Simulation summary

Al9AgMoW (P312, no. 149) by PBEsol+DMFT → largest paramagnetic-state d-shell local moment at long times 0.408 μ_B, highest instantaneous on-site magnetic moment of the d electrons 1.799 μ_B, ratio of the quasiparticle effective mass to the band mass 1.144
Al3Ga4N5AsP (Cm, no. 8) by PET-MAD-S 1.6 (machine-learned potential) → formation energy -0.66 eV atom⁻¹
V2TiS4Se2 (P-3m1, no. 164) by r2SCAN+rVV10 → magnetization M 0.23 μB/atom
Au2AgZn (Fm-3m), at 16 GPa by optB88-vdW → calculated energy gap 0.00 eV
Pb3Mg2S3Se2 (R-3m, no. 166) by MACE-MPA-0 (machine-learned potential) → cell volume per atom 24.6 Å³ per atom
SrGeSSe (P4/mmm) by PET-OMat-S (machine-learned potential) → formation energy -1.03 eV atom⁻¹
HgCu2GeS2Se2 (C2, no. 5) by DFT (r2SCAN) → cell volume per atom 21.5 Å³ per atom
InRhHf4 (P4/mmm, no. 123), (001) biaxial strain, ε = +1.2% by DFT-PBEsol → near-Fermi-level density of states (DOS, window half-width ≈ 0.2 eV) 0.670 states/eV per atom, strain energy per atom 1.879 meV atom⁻¹, ⟨σ∥⟩ (tension positive) 1.314 GPa